First-principles data

4H-carborundum, magnesium-fluorine pair (Mg$_{\mathrm{Si}}$–F$_{\mathrm{i}}$), 4H polytype, charge +1, spin 1, on the quasi-cubic site of Si, about Cs symmetry
functional: DD-PBE0 on HSE06 geometries
net spin on all the C atoms: 1.79 electrons
net spin on all the F atoms: 0.04 electrons
net spin on all the Mg atoms: 0.09 electrons
net spin on all the Si atoms: 0.08 electrons